pristine Ru(10-10), reaction MoOCl4 → MoCl4* + O*, 0.92 nm² cell by r2SCAN+rVV10 (remark: this method missed its lab check on barriers; a higher saddle may lie on the way; r2SCAN+rVV10's magnetism here may be an artefact) => transition-state energy relative to the separated reactants -5.82 eV
non-crystalline SiO2 with 4.1 surface OH groups per square nanometer, reaction O-H* + HfCl4 → O-HfCl3* + HCl at a full inhibitor layer of (dimethylamino)dimethyl(3,3,3-trifluoropropyl)silane (bound by SiMe2(C2H4CF3)(NMe2) + H* → SiC5H10F3* + C2H7N; 2.1 per nm²), less one molecule per cell,, 1.45 nm² cell by ωB97M-V//r2SCAN+rVV10 (remark: not checked against measurements; one patch of a glass that a learned potential made; the slab has a lower form) => transition-state energy relative to the separated reactants -0.26 eV, ETS − EIS, with the adsorbed state as initial state (IS) 0.76 eV, shift of the transition-state energy by the inhibitor, inhibited less uninhibited surface, each at its best site 0.46 eV, final-state energy with products adsorbed, relative to reactants at infinite separation -0.71 eV, ΔE_rxn (separated reactants → separated products) -0.30 eV
pristine Mo(110), reaction AlCl3 → AlCl2* + Cl* at a full inhibitor layer of (dimethylamino)trimethylsilane (bound by SiMe3(NMe2) → SiC5H14N* + ½ H2; 2.0 per nm²), 1.54 nm² cell by optB88-vdW//r2SCAN+rVV10 (remark: not checked against measurements; a higher saddle may lie on the way; the inhibitors move aside, over an unknown barrier) => transition-state energy relative to the separated reactants -2.16 eV, shift of the transition-state energy by the inhibitor, inhibited less uninhibited surface, each at its best site 0.26 eV
pristine Cu(111), reaction HfCp2Me2 → HfC11H13* + CH3* (HfCp2Me2 = bis(cyclopentadienyl)dimethylhafnium) at a full inhibitor layer of pyridine (bound by pyridine → C5H4N* + ½ H2; 4.7 per nm²), 1.48 nm² cell by optB88-vdW//r2SCAN+rVV10 (remark: not checked against measurements; a structure isn't fully relaxed; a surface atom is drawn up, over an unknown barrier; from a constrained structure, not a true saddle; the inhibitors move aside, over an unknown barrier) => transition-state energy relative to the separated reactants 4.04 eV, ETS − EIS, with the adsorbed state as initial state (IS) 4.81 eV, shift of the transition-state energy by the inhibitor, inhibited less uninhibited surface, each at its best site 4.08 eV
bare amorphous Al2O3, reaction Mo(PhEt)2 → Mo(PhEt)* + PhEt (Mo(PhEt)2 = bis(ethylbenzene)molybdenum), 1.11 nm² cell by HSE06-D3(BJ)//r2SCAN+rVV10 (remark: r2SCAN+rVV10 missed its lab check on barriers; a lower path may exist; from a constrained structure, not a true saddle; one patch of a glass that a learned potential made) => transition-state energy relative to the separated reactants -0.67 eV
amorphous HfO2 with 6.7 OH per nm², reaction [C3H3N2]H* + HfCl4 → [C3H3N2]HfCl3* + HCl at a full inhibitor layer of imidazole (bound by imidazole + OH* → C3H3N2* + H2O; 3.3 per nm²), 1.19 nm² cell by ωB97M-V//r2SCAN+rVV10 (remark: not checked against measurements; an unconfirmed saddle; one patch of a glass that a learned potential made) => transition-state energy relative to the separated reactants 0.01 eV, ETS − EIS, with the adsorbed state as initial state (IS) 2.33 eV
bare TiN(100), reaction Ru(chd)(CO)3 → Ru(chd)(CO)2* + CO* (Ru(chd)(CO)3 = tricarbonyl(1,3-cyclohexadiene)ruthenium) at a full inhibitor layer of 3-hexyne (bound by hexyne → C6H9* + ½ H2; 2.8 per nm²), 1.78 nm² cell by optB88-vdW//r2SCAN+rVV10 (remark: not checked against measurements; from a constrained structure, not a true saddle) => transition-state energy relative to the separated reactants 0.56 eV, ETS − EIS, with the adsorbed state as initial state (IS) 1.24 eV, shift of the transition-state energy by the inhibitor, inhibited less uninhibited surface, each at its best site 1.31 eV
hydroxylated m-ZrO2(-111) surface (4.5 bridging OH/nm²), reaction [C4H8O]H* + MoCl5 → [C4H8O]MoCl4* + HCl at a full inhibitor layer of butanal (bound by butanal + H* → C4H9O*; 3.0 per nm²), less one molecule per cell,, 1.33 nm² cell by HSE06-D3(BJ)//r2SCAN+rVV10 (remark: not checked against measurements; other bonds change too) => transition-state energy relative to the separated reactants -1.28 eV, ETS − EIS, with the adsorbed state as initial state (IS) 0.57 eV, ΔE_rxn (separated reactants → separated products) -2.29 eV
pristine W(110), reaction HfCp(OMe)3 → C8H13HfO3* + H* (by C-H scission; HfCp(OMe)3 = (cyclopentadienyl)trimethoxohafnium) at a full inhibitor layer of butanethiol (bound by BuSH → C4H9S* + ½ H2; 6.1 per nm²), 1.48 nm² cell by rev-vdW-DF2//r2SCAN+rVV10 (remark: not checked against measurements; from a constrained structure, not a true saddle; the inhibitors move aside, over an unknown barrier) => transition-state energy relative to the separated reactants 5.69 eV, ETS − EIS, with the adsorbed state as initial state (IS) 6.07 eV, shift of the transition-state energy by the inhibitor, inhibited less uninhibited surface, each at its best site 8.36 eV
hydroxylated hexagonal La2O3(0001) (10.0 OH/nm²), reaction [C4H9S]* + MoO2Cl2 → Cl* + [C4H9S]MoO2Cl at a full inhibitor layer of butanethiol (bound by BuSH + OH* → C4H9S* + H2O; 5.8 per nm²), less one molecule per cell,, 1.20 nm² cell by HSE06-D3(BJ)//r2SCAN+rVV10 (remark: not checked against measurements; from a constrained structure, not a true saddle; other bonds change too; the products lie above the transition state; the slab has a lower form; the surface has many forms, and lower ones may exist) => transition-state energy relative to the separated reactants -0.73 eV
Si0.5Ge0.5(100), with OH on each dimer's Si and H on its Ge, on alternate sides of the row, reaction O-[C3H9Si]* + Hf(NMe2)4 → O-Hf(NMe2)3* + [C3H9Si]NMe2 (Hf(NMe2)4 = tetrakis(dimethylamido)hafnium) at a full inhibitor layer of (dimethylamino)trimethylsilane (bound by SiMe3(NMe2) + H* → SiC3H9* + C2H7N; 3.3 per nm²), 1.22 nm² cell by rev-vdW-DF2//r2SCAN+rVV10 (remark: not checked against measurements; from a constrained structure, not a true saddle; one random arrangement of the alloy) => transition-state energy relative to the separated reactants 2.81 eV, ETS − EIS, with the adsorbed state as initial state (IS) 3.32 eV
amorphous Si3N4 film surface with NH2 and NH site densities of 4.3 and 4.3 nm⁻², respectively, reaction N-H* + Ru(EtCp)2 → N-Ru(EtCp)* + EtCpH (Ru(EtCp)2 = bis(ethylcyclopentadienyl)ruthenium) at a full inhibitor layer of 1,2-ethanedithiol (bound by ethanedithiol + NH2* → C2H5S2* + NH3; 3.4 per nm²), less one molecule per cell,, 1.16 nm² cell by optB88-vdW//r2SCAN+rVV10 (remark: not checked against measurements; a lower path may exist; an unconfirmed saddle; its edge-sharing tetrahedra may be unusually reactive; one patch of a glass that a learned potential made; the reference layer relaxed to a lower form; the slab has a lower form) => transition-state energy relative to the separated reactants 1.76 eV, ETS − EIS, with the adsorbed state as initial state (IS) 2.87 eV, shift of the transition-state energy by the inhibitor, inhibited less uninhibited surface, each at its best site 0.47 eV
Si(100)-(2×1), with one H on each dimer atom, carrying the product of Mo(C6H6)2 → Mo(C6H6)* + C6H6, reaction Mo(C6H6)* + H2 → Mo(H2)* + C6H6 (with further changes of bonds, with the co-reactant's H-H bond parted), 1.18 nm² cell by r2SCAN+rVV10 (remark: not checked against measurements; a lower path may exist; other bonds change too; the precursor's own reaction is doubtful; the products lie above the transition state; the reference surface isn't in its lowest form; the reference surface relaxed to a lower form; the saddle covers only an earlier part of the step) => transition-state energy relative to the separated reactants 0.22 eV
wurtzite CoO(0001) with 5.7 bridging OH per nm² (a model of cobalt's native oxide), reaction C3H9OSi* + H2O → C3H10OSi + OH* at a full inhibitor layer of (dimethylamino)trimethylsilane (bound by SiMe3(NMe2) + H* → SiC3H9* + C2H7N; 2.8 per nm²), 1.40 nm² cell by rev-vdW-DF2//r2SCAN+rVV10 (remark: r2SCAN+rVV10 missed its lab check on layers' densities and losses; a higher saddle may lie on the way; the saddle may be that of another motion; the top comes before the co-reactant splits; this method nearly closes the oxide's gap) => transition-state energy relative to the separated reactants 0.29 eV
Ru(0001) surface covered by disordered RuO2 with 3.8 OH/nm² (Ru native-oxide model), reaction [C4H9S]* + Hf(NMe2)4 → NMe2* + [C4H9S]Hf(NMe2)3 (Hf(NMe2)4 = tetrakis(dimethylamido)hafnium) at a full inhibitor layer of butanethiol (bound by BuSH + OH* → C4H9S* + H2O; 3.8 per nm²), less one molecule per cell,, 1.57 nm² cell by optB88-vdW//r2SCAN+rVV10 (remark: not checked against measurements; from a constrained structure, not a true saddle; its electronic state is in doubt; one patch of a glass that a learned potential made; the reference layer relaxed to a lower form; the true top may be higher) => transition-state energy relative to the separated reactants -1.11 eV
pristine Co(0001), reaction Ru(tmm)(CO)3 → Ru(tmm)(CO)2* + CO* (Ru(tmm)(CO)3 = tricarbonyl(trimethylenemethane)ruthenium) at a full inhibitor layer of butanal (bound by butanal → C4H7O* + ½ H2; 6.1 per nm²), 1.47 nm² cell by rev-vdW-DF2//r2SCAN+rVV10 (remark: not checked against measurements; from a constrained structure, not a true saddle; the inhibitors move aside, over an unknown barrier) => transition-state energy relative to the separated reactants 5.84 eV, ETS − EIS, with the adsorbed state as initial state (IS) 6.16 eV, shift of the transition-state energy by the inhibitor, inhibited less uninhibited surface, each at its best site 8.24 eV